Calculated properties

Within RPBE on r2SCAN geometries, an Zn atom occupying an Ti site in amorphous Ti42C17N41 (mean over sites) (remark: not checked against measurements; a learned potential made the glass; some hops end in hardly any well; other atoms move most in some hops; some hops differ from the host atom's; sites were chosen for an easy hop of the host's atom) is found to have an activation energy of the vacancy hop relative to Ti's own (barrier difference less binding) of -1.31 eV.